Simulation summary

| Crystal | Symmetry | System | Method | Remark | Ionization potential [eV] | experimental value |
|---|---|---|---|---|---|---|
| AlGa₃P₃As | R3m, rhombohedral | (112̄0) face, 9.7 Å thick | PBEsol | - | 5.31 | - |
| SiAs (silicon arsenide) | - | two-dimensional structure | HSE06 | - | 5.71 | - |
| Sn₂ZrSe₆ | C2/m, monoclinic | two-dimensional structure, 2 layers thick | r²SCAN+rVV10 | - | 6.20 | - |
| PtSnS₂Se₂ | C2/m, monoclinic | two-dimensional structure, 2 layers thick | PBE+D3(BJ) | - | 5.34 | - |
| Zn₃MgO₄ | - | (010)-oriented slab, ~8 Å thick ({110} of the parent tetragonal lattice) | LDA | - | 6.13 | - |
| MoSeTe | - | two-dimensional structure | PBEsol | doubtful | 5.54 | - |
| Pb₂SSe | P3m1, trigonal | (112̄0) face, 7.6 Å thick | HSE06@PBE | - | 5.01 | - |
| Sb₂Se₂Te | - | two-dimensional structure | PBE | - | 5.54 | - |
| ZnCdSeTe | P3m1, trigonal | (112̄0) face, 8.7 Å thick | PBE | - | 5.48 | - |
| Al₄GaPSb₄ | R3m, rhombohedral | (112̄0) face, 8.5 Å thick | PBE | - | 4.75 | - |
| InTe | - | sheet | PBE | - | 5.06 | - |
| Si₂GeN₄ | P2₁/m, monoclinic | (0 1 0) face, 5.9 Å thick | HSE06 | - | 7.01 | - |
| rock-salt SrO | Fm-3m | (110) surface, 5.4 Å film | PBEsol | - | 2.88 | - |
| B3 aluminum antimonide | - | (1 1 0) face, 19.6 Å thick | PBE | - | 4.82 | ionisation energy 5.15 eV (single crystal, (110) face, photoelectric threshold) |
| Pb₃S₂Se | P3̄m1, trigonal | (112̄0) face, 8.4 Å thick | LDA | - | 4.79 | - |
| SnSiO₄ | C2, monoclinic | (1 0 0) face, 9.9 Å thick | r²SCAN | - | 7.13 | - |